PtS [P42/m] (+2.25% shear strain between [100] and [001]) was studied in sX-LDA, where its calculated band gap equals 1.11 eV. As measured, unstrained PtS (P42/mmc) has an optical gap of 0.8 eV (298 K).
Within DFT (PBEsol), ordered Hf0.5Zr0.5IrCoIn [P-4m2] (-0.8% biaxial strain in the (001) plane) is found to have an average in-plane normal stress (+ tensile, − compressive) of -1.641 GPa.
Within DFT (PBEsol), Li4Co7O16 [P21] (remark: doubtful: two programs disagree under PBEsol) is found to have a magnetic moment of 0.33 μB per atom.
Cs2PuO2Cl4 [C2/m] was studied in HSE06 hybrid DFT, where its magnetic moment equals 0.22 μB per atom.
PdPt5 [C2/m] (at 7.5 GPa) was studied in EAM (force field), where its mean atomic volume equals 14.6 Å3/atom.
Sc8FeCu2 [C2/m] was studied in r2SCAN meta-GGA, where its calculated band gap equals 0.00 eV.
Within r2SCAN meta-GGA, Au2In4Sn [I4mm] (-2.4% uniaxial strain along [001]) is found to have a mean atomic volume of 23.3 Å3/atom.
Within r2SCAN meta-GGA, rock-salt ZrN [Fm-3m] (remark: doubtful) is found to have a C11 of 559.2 GPa, a νH of 0.251 and a polycrystalline longitudinal elastic wave velocity vl of 8.085 km/s. As measured, it has a C11 of 471 GPa (rock salt) and a Poisson's ratio of 0.25.
SrLaAlO4 [I4mm] was studied in DFT (PBEsol), where its mh* (harmonic average over directions) equals 1.709 m0.
Within r2SCAN meta-GGA, HfNb2Si3Ge3 [C2] is found to have an average Hf-site bond length (10 nearest neighbors) of 2.789 Å.
Within r2SCAN meta-GGA, TaWIrPt5 [Amm2] (on the lattice of TaWIrCo5) is found to have a density of states within about 0.2 eV of the Fermi energy of 0.549 states/eV per atom, a Voigt–Reuss–Hill shear modulus of 252.3 GPa, a VRH Young's modulus of 689.1 GPa, a νH of 0.365, a polycrystalline longitudinal elastic wave velocity vl of 6.716 km/s and an aggregate shear-wave velocity VS of 3.092 km/s.
Within MACE-MPA-0 (machine-learned potential), Cd2Ta2O7 [C2/m] is found to have an E_f of -2.38 eV/atom.